The etch step (*O)3SiF + CF2(g) → (*O)2SiF-CF2-*O (CF2 inserting into the Si-O back bond) on α-cristobalite SiO2 cut along the (101) plane and hydroxylated to 4.9 Q³ Si–OH groups per nm² (1.63 nm² cell) was studied in r2SCAN+rVV10 (remark: charges from the smooth valence density), where its net charge of the gas-derived atoms at the transition state from Bader analysis equals -0.16 e and its Σq_Bader (gas-derived atoms, products adsorbed) equals -0.11 e.